Computed values

Compound & Symmetry & Case & measured & Method & Remark & Result \\
\hline
TiNbGe$_{4}$ & F222 & - & - & PET-OMAD-S (machine-learned potential) & - & lowest zone-centre optic mode frequency (negative when imaginary) 106.7 cm-1 \\
PbCd3Se2S2 & C2 & - & - & DFT (PBEsol) & - & direction-averaged hole mass m$_{h}$ (harmonic mean) 1.128 m0; G$_{Hill}$ 7.07 GPa; VRH Young's modulus 19.85 GPa; highest phonon frequency at q = 0 for the cell used in the calculation 284.3 cm-1; alloy formation enthalpy from the I-42m parent compounds PbCd$_{3}$Se$_{4}$ and PbCd$_{3}$S$_{4}$ -3.662 meV/atom; Poisson's ratio (Voigt–Reuss–Hill average) 0.405 \\
chalcopyrite CuGaSe2 & I-42d & -0.5% biaxial strain in the (100) plane & unstrained CuGaSe2 (chalcopyrite, I-42d): band gap = 1.63 eV (298 K, one of two listed values) & HISS & - & computed smallest direct gap 1.982 eV; strain energy 0.318 meV/atom; direction-averaged in-plane stress σ$_{ip}$ (positive for tension) -0.469 GPa \\
In$_{2}$SnS & I-42d & +2.25% [110] uniaxial strain & - & DFT (PBEsol) & without LO-TO splitting & highest Γ-point phonon frequency 226 cm-1 \\
Ti4AlO2S & P-6m2 & - & - & HSE06 hybrid DFT & - & DOS within ~0.2 eV of E$_{F}$ 0.371 states/eV per atom; G$_{Hill}$ 118.8 GPa; VRH Young's modulus 292.6 GPa; C$_{11}$ 314.7 GPa; C$_{12}$ 97.31 GPa; C$_{13}$ 120.1 GPa \\
AlGa$_{3}$N$_{3}$As & Cm & - & - & AM05 & doubtful: it includes the strain energy of another functional's geometry & alloy formation enthalpy from the Cm parent compounds Ga$_{4}$N$_{3}$As and Al$_{4}$N$_{3}$As -5.262 meV/atom \\
CaIn$_{2}$SnO$_{6}$ & R3 & pressurized to 3 GPa & - & optB88-vdW & - & computed band gap 1.98 eV \\
3R-NbS$_{2}$ & R3m & under biaxial strain of +1% in the (0001) plane & - & OFR2 & - & DOS within ~0.2 eV of E$_{F}$ 1.002 states/eV per atom; mean Fermi speed 2.036 10⁵ m/s \\